{"compound": "Rb₂TeBr₂Cl₄", "space_group": "I4/m", "method": "r2SCAN+rVV10", "ρ [g cm⁻³]": 3.59, "ΔE vs. competing phases [meV per atom]": 3, "energy of cohesion [eV atom⁻¹]": 2.81}
{"compound": "SrCaPt", "space_group": "Pnma", "method": "GGA-PBEsol", "net magnetic moment μ [μB/atom]": 0.00}
{"compound": "LiLaOI₂", "space_group": "P4/nmm", "system": "temperature: 300", "method": "Boltzmann equation in PET-MAD, on a structure that the potential relaxed and DFT didn't", "phonon MFP at 50% of cumulative κ_L at 300 K from the Boltzmann transport equation with an MLIP [nm]": 10.3}
{"compound": "half-Heusler TiIrSb", "space_group": "F-43m", "method": "r²SCAN", "ρ [g cm⁻³]": 10.40, "ΔE vs. competing phases [meV per atom]": -230, "energy of cohesion [eV atom⁻¹]": 5.72}
{"compound": "ZnGeAsP", "space_group": "I2₁2₁2₁", "system": "start: r²SCAN", "method": "derived from G₀W₀@r2SCAN", "theoretical abs(E_g(G0W0) − 1.7 eV) [eV]": 0.04}
{"compound": "S3O8", "space_group": "Cm", "method": "HSE", "theoretical band gap [eV]": 6.59}
{"compound": "Tl₄V₂O₆(OH)₂·H₂O", "space_group": "C2", "method": "r2SCAN+rVV10", "mean atomic volume [Å³ per atom]": 15.1}
{"compound": "ScCuGe", "space_group": "P4/nmm", "method": "GGA-PBEsol", "bulk resistivity at room temperature [μΩ·cm]": 20.5}